Computed values

LDA predicts that GeSiO<sub>4</sub> [P-42<sub>1</sub>m, No. 113] has a volume of 8 Å³/atom.